cubic CuPt7 in Fm-3m, Fuchs–Sondheimer p = 0, no grain-boundary scattering, averaged over orientations; r2SCAN+SOC + a Boltzmann size-effect model (remark: not checked against measurements; its bulk resistivity comes from a calculation that missed its lab check); electrical resistivity at T = 295 K for a square cross-section interconnect line with 5 nm width: 25.8 μΩ cm; electrical resistivity at T = 295 K for a square cross-section interconnect line with 10 nm width: 19.5 μΩ cm; electrical resistivity at T = 295 K for a square cross-section interconnect line with 20 nm width: 16.4 μΩ cm; electrical resistivity at T = 295 K for a square cross-section interconnect line with 50 nm width: 14.5 μΩ cm
6R-CaSi2 in R-3m, J ∥ [-12-10] on (10-11), single crystal, Fuchs-Sondheimer-type diffuse surfaces with p = 0; r2SCAN + a Boltzmann size-effect model (remark: not checked against measurements; its bulk resistivity comes from a calculation that missed its lab check); electrical resistivity at T = 295 K for a square cross-section interconnect line with 5 nm width: 78.9 μΩ cm; electrical resistivity at T = 295 K for a square cross-section interconnect line with 10 nm width: 55.1 μΩ cm; electrical resistivity at T = 295 K for a square cross-section interconnect line with 20 nm width: 41.7 μΩ cm
Al4Ca in I4/mmm, (110) top surface, current along [1-10], single crystal with fully diffuse surfaces; r2SCAN + a Boltzmann size-effect model (remark: not checked against measurements; its bulk resistivity comes from a calculation that missed its lab check); electrical resistivity at T = 295 K for a square cross-section interconnect line with 5 nm width: 45.3 μΩ cm; electrical resistivity at T = 295 K for a square cross-section interconnect line with 10 nm width: 31.3 μΩ cm; electrical resistivity at T = 295 K for a square cross-section interconnect line with 20 nm width: 24.3 μΩ cm
C15 Be2Cu, (111)-oriented single crystal, current in the (111) plane at 90° to [10-1], completely diffuse boundary scattering at the surfaces; r2SCAN + a Boltzmann size-effect model (remark: not checked against measurements; its bulk resistivity comes from a calculation that missed its lab check); electrical resistivity at T = 295 K for a square cross-section interconnect line with 5 nm width: 29.2 μΩ cm; electrical resistivity at T = 295 K for a square cross-section interconnect line with 10 nm width: 17.2 μΩ cm; electrical resistivity at T = 295 K for a square cross-section interconnect line with 20 nm width: 11.0 μΩ cm
D022 NbPd3 in I4/mmm, (101) top surface, current in that plane and perpendicular to [010], single crystal with fully diffuse surfaces; r2SCAN + a Boltzmann size-effect model (remark: not checked against measurements; its bulk resistivity comes from a calculation that missed its lab check); electrical resistivity at T = 295 K for a square cross-section interconnect line with 5 nm width: 61.6 μΩ cm; electrical resistivity at T = 295 K for a square cross-section interconnect line with 10 nm width: 39.7 μΩ cm; electrical resistivity at T = 295 K for a square cross-section interconnect line with 20 nm width: 28.4 μΩ cm
YNi2Ge2 in I4/mmm, (100) top surface, current in that plane and perpendicular to [010], single crystal with fully diffuse surfaces; r2SCAN + a Boltzmann size-effect model (remark: not checked against measurements; its bulk resistivity comes from a calculation that missed its lab check); electrical resistivity at T = 295 K for a square cross-section interconnect line with 5 nm width: 27.5 μΩ cm; electrical resistivity at T = 295 K for a square cross-section interconnect line with 10 nm width: 21.5 μΩ cm; electrical resistivity at T = 295 K for a square cross-section interconnect line with 20 nm width: 18.3 μΩ cm
Mg2Cu in Fddd, (010) top surface, current along [100], single crystal with fully diffuse surfaces, with a the shortest axis and c the longest; r2SCAN + a Boltzmann size-effect model (remark: not checked against measurements; its bulk resistivity comes from a calculation that missed its lab check); electrical resistivity at T = 295 K for a square cross-section interconnect line with 5 nm width: 25.7 μΩ cm; electrical resistivity at T = 295 K for a square cross-section interconnect line with 10 nm width: 15.5 μΩ cm; electrical resistivity at T = 295 K for a square cross-section interconnect line with 20 nm width: 10.3 μΩ cm
C14 Ru2Sc, (10-10)-oriented single crystal, current in the (10-10) plane at 90° to [-12-10], completely diffuse boundary scattering at the surfaces; r2SCAN + a Boltzmann size-effect model (remark: not checked against measurements; its bulk resistivity comes from a calculation that missed its lab check); electrical resistivity at T = 295 K for a square cross-section interconnect line with 5 nm width: 53.8 μΩ cm; electrical resistivity at T = 295 K for a square cross-section interconnect line with 10 nm width: 49.3 μΩ cm; electrical resistivity at T = 295 K for a square cross-section interconnect line with 20 nm width: 47.0 μΩ cm
Al2Ti in Cmmm, averaged over orientations, single crystal with fully diffuse surfaces, with the a axis shorter than b; RPBE + a Boltzmann size-effect model (remark: not checked against measurements; its bulk resistivity comes from a calculation that missed its lab check); electrical resistivity at T = 295 K for a square cross-section interconnect line with 5 nm width: 60.5 μΩ cm; electrical resistivity at T = 295 K for a square cross-section interconnect line with 10 nm width: 40.2 μΩ cm; electrical resistivity at T = 295 K for a square cross-section interconnect line with 20 nm width: 29.9 μΩ cm; electrical resistivity at T = 295 K for a square cross-section interconnect line with 50 nm width: 24.0 μΩ cm
rock-salt SnAs in Fm-3m, averaged over orientations, single crystal with fully diffuse surfaces; RPBE + a Boltzmann size-effect model (remark: not checked against measurements; its bulk resistivity comes from a calculation that missed its lab check; the phonons aren't converged); electrical resistivity at T = 295 K for a square cross-section interconnect line with 5 nm width: 32.3 μΩ cm; electrical resistivity at T = 295 K for a square cross-section interconnect line with 10 nm width: 21.4 μΩ cm; electrical resistivity at T = 295 K for a square cross-section interconnect line with 20 nm width: 16.1 μΩ cm; electrical resistivity at T = 295 K for a square cross-section interconnect line with 50 nm width: 13.2 μΩ cm
hexagonal PdLi in P-6m2, (11-20)-oriented single crystal, current in the (11-20) plane at 90° to [0001], completely diffuse boundary scattering at the surfaces; r2SCAN + a Boltzmann size-effect model (remark: not checked against measurements; its bulk resistivity comes from a calculation that missed its lab check); electrical resistivity at T = 295 K for a square cross-section interconnect line with 5 nm width: 19.2 μΩ cm; electrical resistivity at T = 295 K for a square cross-section interconnect line with 10 nm width: 10.6 μΩ cm; electrical resistivity at T = 295 K for a square cross-section interconnect line with 20 nm width: 6.27 μΩ cm
tetragonal Pt2Si in I4/mmm, J ∥ [1-11] on (110), single crystal, Fuchs-Sondheimer-type diffuse surfaces with p = 0; r2SCAN + a Boltzmann size-effect model (remark: not checked against measurements; its bulk resistivity comes from a calculation that missed its lab check); electrical resistivity at T = 295 K for a square cross-section interconnect line with 5 nm width: 31.0 μΩ cm; electrical resistivity at T = 295 K for a square cross-section interconnect line with 10 nm width: 17.6 μΩ cm; electrical resistivity at T = 295 K for a square cross-section interconnect line with 20 nm width: 10.8 μΩ cm
B20 RhSi in P213, averaged over orientations, single crystal with fully diffuse surfaces; RPBE + a Boltzmann size-effect model (remark: not checked against measurements; its bulk resistivity comes from a calculation that missed its lab check; leaves out conduction by topological surface states); electrical resistivity at T = 295 K for a square cross-section interconnect line with 5 nm width: 224 μΩ cm; electrical resistivity at T = 295 K for a square cross-section interconnect line with 10 nm width: 149 μΩ cm; electrical resistivity at T = 295 K for a square cross-section interconnect line with 20 nm width: 110 μΩ cm; electrical resistivity at T = 295 K for a square cross-section interconnect line with 50 nm width: 86.1 μΩ cm
orthorhombic Al3Ni5 in Cmmm, (101) top surface, current along [010], single crystal, fully diffuse surfaces, setting with a < b; r2SCAN + a Boltzmann size-effect model (remark: not checked against measurements; its bulk resistivity comes from a calculation that missed its lab check); electrical resistivity at T = 295 K for a square cross-section interconnect line with 5 nm width: 63.2 μΩ cm; electrical resistivity at T = 295 K for a square cross-section interconnect line with 10 nm width: 40.5 μΩ cm; electrical resistivity at T = 295 K for a square cross-section interconnect line with 20 nm width: 29.1 μΩ cm
ZrSi2-type HfSi2, (110)-oriented single crystal, current in the (110) plane at 90° to [001], completely diffuse boundary scattering at the surfaces; r2SCAN + a Boltzmann size-effect model (remark: not checked against measurements; its bulk resistivity comes from a calculation that missed its lab check); electrical resistivity at T = 295 K for a square cross-section interconnect line with 5 nm width: 125 μΩ cm; electrical resistivity at T = 295 K for a square cross-section interconnect line with 10 nm width: 80.3 μΩ cm; electrical resistivity at T = 295 K for a square cross-section interconnect line with 20 nm width: 57.1 μΩ cm
AlB2-type VB2, (0001)-oriented single crystal, current in the (0001) plane at 90° to [11-20], completely diffuse boundary scattering at the surfaces; r2SCAN + a Boltzmann size-effect model (remark: not checked against measurements; its bulk resistivity comes from a calculation that missed its lab check); electrical resistivity at T = 295 K for a square cross-section interconnect line with 5 nm width: 26.1 μΩ cm; electrical resistivity at T = 295 K for a square cross-section interconnect line with 10 nm width: 17.4 μΩ cm; electrical resistivity at T = 295 K for a square cross-section interconnect line with 20 nm width: 12.9 μΩ cm
orthorhombic Ni3Sb in Pmmn, top surface (110), transport within that plane at right angles to [001], monocrystalline, completely diffuse boundary scattering, cell chosen with a < b; r2SCAN + a Boltzmann size-effect model (remark: not checked against measurements; its bulk resistivity comes from a calculation that missed its lab check); electrical resistivity at T = 295 K for a square cross-section interconnect line with 5 nm width: 33.2 μΩ cm; electrical resistivity at T = 295 K for a square cross-section interconnect line with 10 nm width: 22.7 μΩ cm; electrical resistivity at T = 295 K for a square cross-section interconnect line with 20 nm width: 17.4 μΩ cm
AlTi2N MAX phase, J ∥ [-12-10] on (10-10), single crystal, Fuchs-Sondheimer-type diffuse surfaces with p = 0; r2SCAN + a Boltzmann size-effect model (remark: not checked against measurements; its bulk resistivity comes from a calculation that missed its lab check); electrical resistivity at T = 295 K for a square cross-section interconnect line with 5 nm width: 36.4 μΩ cm; electrical resistivity at T = 295 K for a square cross-section interconnect line with 10 nm width: 26.0 μΩ cm; electrical resistivity at T = 295 K for a square cross-section interconnect line with 20 nm width: 20.6 μΩ cm
stage-1 LiC6, J ∥ [0001] on (10-10), single crystal, Fuchs-Sondheimer-type diffuse surfaces with p = 0; r2SCAN + a Boltzmann size-effect model (remark: not checked against measurements; its bulk resistivity comes from a calculation that missed its lab check); electrical resistivity at T = 295 K for a square cross-section interconnect line with 5 nm width: 138 μΩ cm; electrical resistivity at T = 295 K for a square cross-section interconnect line with 10 nm width: 79.2 μΩ cm; electrical resistivity at T = 295 K for a square cross-section interconnect line with 20 nm width: 48.2 μΩ cm
tetragonal Al2Mg in I41/amd, Fuchs–Sondheimer p = 0, no grain-boundary scattering, averaged over orientations; PBEsol + a Boltzmann size-effect model (remark: not checked against measurements; its bulk resistivity comes from a calculation that missed its lab check); electrical resistivity at T = 295 K for a square cross-section interconnect line with 5 nm width: 20.4 μΩ cm; electrical resistivity at T = 295 K for a square cross-section interconnect line with 10 nm width: 13.0 μΩ cm; electrical resistivity at T = 295 K for a square cross-section interconnect line with 20 nm width: 9.23 μΩ cm; electrical resistivity at T = 295 K for a square cross-section interconnect line with 50 nm width: 7.01 μΩ cm
hexagonal Ga2InAu2 in P63/mmc, Fuchs–Sondheimer p = 0, no grain-boundary scattering, averaged over orientations; RPBE + a Boltzmann size-effect model (remark: not checked against measurements; its bulk resistivity comes from a calculation that missed its lab check); electrical resistivity at T = 295 K for a square cross-section interconnect line with 5 nm width: 44.3 μΩ cm; electrical resistivity at T = 295 K for a square cross-section interconnect line with 10 nm width: 31.5 μΩ cm; electrical resistivity at T = 295 K for a square cross-section interconnect line with 20 nm width: 25.2 μΩ cm; electrical resistivity at T = 295 K for a square cross-section interconnect line with 50 nm width: 21.5 μΩ cm
C49 TiSi2 in Cmcm, averaged over orientations, single crystal with fully diffuse surfaces; RPBE + a Boltzmann size-effect model (remark: not checked against measurements; its bulk resistivity comes from a calculation that missed its lab check); electrical resistivity at T = 295 K for a square cross-section interconnect line with 5 nm width: 79.1 μΩ cm; electrical resistivity at T = 295 K for a square cross-section interconnect line with 10 nm width: 50.8 μΩ cm; electrical resistivity at T = 295 K for a square cross-section interconnect line with 20 nm width: 36.3 μΩ cm; electrical resistivity at T = 295 K for a square cross-section interconnect line with 50 nm width: 27.8 μΩ cm
orthorhombic Ru2Si in Pnma, (100)-oriented single crystal, current in the (100) plane at 90° to [010], completely diffuse boundary scattering at the surfaces; r2SCAN + a Boltzmann size-effect model (remark: not checked against measurements; its bulk resistivity comes from a calculation that missed its lab check); electrical resistivity at T = 295 K for a square cross-section interconnect line with 5 nm width: 76.1 μΩ cm; electrical resistivity at T = 295 K for a square cross-section interconnect line with 10 nm width: 60.7 μΩ cm; electrical resistivity at T = 295 K for a square cross-section interconnect line with 20 nm width: 53.2 μΩ cm
CaNi2Si in P63/mmc, (11-20) top surface, current along [1-100], single crystal with fully diffuse surfaces; r2SCAN + a Boltzmann size-effect model (remark: not checked against measurements; its bulk resistivity comes from a calculation that missed its lab check); electrical resistivity at T = 295 K for a square cross-section interconnect line with 5 nm width: 18.3 μΩ cm; electrical resistivity at T = 295 K for a square cross-section interconnect line with 10 nm width: 13.6 μΩ cm; electrical resistivity at T = 295 K for a square cross-section interconnect line with 20 nm width: 11.0 μΩ cm
SrCu2Ga in R-3m, averaged over orientations, single crystal with fully diffuse surfaces; RPBE + a Boltzmann size-effect model (remark: not checked against measurements; its bulk resistivity comes from a calculation that missed its lab check); electrical resistivity at T = 295 K for a square cross-section interconnect line with 5 nm width: 69.8 μΩ cm; electrical resistivity at T = 295 K for a square cross-section interconnect line with 10 nm width: 49.2 μΩ cm; electrical resistivity at T = 295 K for a square cross-section interconnect line with 20 nm width: 38.8 μΩ cm; electrical resistivity at T = 295 K for a square cross-section interconnect line with 50 nm width: 32.9 μΩ cm
SrPt3Al2 in P6/mmm, (10-10) top surface, current in that plane and perpendicular to [0001], single crystal with fully diffuse surfaces; PBEsol + a Boltzmann size-effect model (remark: not checked against measurements; its bulk resistivity comes from a calculation that missed its lab check; the lattice has imaginary phonons at 295 K in one or more functionals); electrical resistivity at T = 295 K for a square cross-section interconnect line with 5 nm width: 73.0 μΩ cm; electrical resistivity at T = 295 K for a square cross-section interconnect line with 10 nm width: 52.1 μΩ cm; electrical resistivity at T = 295 K for a square cross-section interconnect line with 20 nm width: 40.1 μΩ cm
half-Heusler BiNiMg, (111)-oriented single crystal, current in the (111) plane at 90° to [10-1], completely diffuse boundary scattering at the surfaces; r2SCAN + a Boltzmann size-effect model (remark: not checked against measurements; its bulk resistivity comes from a calculation that missed its lab check); electrical resistivity at T = 295 K for a square cross-section interconnect line with 5 nm width: 31.5 μΩ cm; electrical resistivity at T = 295 K for a square cross-section interconnect line with 10 nm width: 20.5 μΩ cm; electrical resistivity at T = 295 K for a square cross-section interconnect line with 20 nm width: 15.0 μΩ cm
orthorhombic PtLa in Cmcm, (100)-oriented single crystal, current in the (100) plane at 90° to [001], completely diffuse boundary scattering at the surfaces; r2SCAN + a Boltzmann size-effect model (remark: not checked against measurements; its bulk resistivity comes from a calculation that missed its lab check); electrical resistivity at T = 295 K for a square cross-section interconnect line with 5 nm width: 59.7 μΩ cm; electrical resistivity at T = 295 K for a square cross-section interconnect line with 10 nm width: 41.5 μΩ cm; electrical resistivity at T = 295 K for a square cross-section interconnect line with 20 nm width: 32.7 μΩ cm
WC-type MoP, Fuchs–Sondheimer p = 0, no grain-boundary scattering, averaged over orientations; PBEsol + a Boltzmann size-effect model (remark: not checked against measurements; its bulk resistivity comes from a calculation that missed its lab check); electrical resistivity at T = 295 K for a square cross-section interconnect line with 5 nm width: 32.3 μΩ cm; electrical resistivity at T = 295 K for a square cross-section interconnect line with 10 nm width: 21.1 μΩ cm; electrical resistivity at T = 295 K for a square cross-section interconnect line with 20 nm width: 15.4 μΩ cm; electrical resistivity at T = 295 K for a square cross-section interconnect line with 50 nm width: 12.1 μΩ cm
LiRuGa2 in Fm-3m, (111) top surface, current in that plane and perpendicular to [10-1], single crystal with fully diffuse surfaces; r2SCAN + a Boltzmann size-effect model (remark: not checked against measurements; its bulk resistivity comes from a calculation that missed its lab check); electrical resistivity at T = 295 K for a square cross-section interconnect line with 5 nm width: 39.7 μΩ cm; electrical resistivity at T = 295 K for a square cross-section interconnect line with 10 nm width: 31.1 μΩ cm; electrical resistivity at T = 295 K for a square cross-section interconnect line with 20 nm width: 27.0 μΩ cm
tetragonal SnP, (110)-oriented single crystal, current in the (110) plane at 90° to [1-11], completely diffuse boundary scattering at the surfaces; r2SCAN + a Boltzmann size-effect model (remark: not checked against measurements; its bulk resistivity comes from a calculation that missed its lab check); electrical resistivity at T = 295 K for a square cross-section interconnect line with 5 nm width: 107 μΩ cm; electrical resistivity at T = 295 K for a square cross-section interconnect line with 10 nm width: 66.7 μΩ cm; electrical resistivity at T = 295 K for a square cross-section interconnect line with 20 nm width: 46.0 μΩ cm
Ta in Im-3m, (110) top surface, current in that plane and perpendicular to [1-11], single crystal with fully diffuse surfaces; r2SCAN + a Boltzmann size-effect model (remark: not checked against measurements); electrical resistivity at T = 295 K for a square cross-section interconnect line with 5 nm width: 22.1 μΩ cm; electrical resistivity at T = 295 K for a square cross-section interconnect line with 10 nm width: 17.8 μΩ cm; electrical resistivity at T = 295 K for a square cross-section interconnect line with 20 nm width: 15.8 μΩ cm